DFT results

La2SbS5 (Pbam) | r2SCAN | volume: 23.0 Å³/atom